CaY2Te4 (calcium yttrium telluride) in R-3m by r²SCAN+rVV10 => calculated VBM–CBM gap 1.4 eV
BeCl2 (beryllium chloride) in I-43m by r2SCAN => E_form -1.6 eV atom⁻¹; vs experiment: BeCl2 (phase not stated): formation enthalpy -493.85 kJ/mol (298 K, direct combination reaction calorimetry)
Na2CuO3 in P-1, no spin by r2SCAN => E_form -1.1 eV atom⁻¹
Cs3Au3SbAs in R3m by r2SCAN => V/N 36 Å3/atom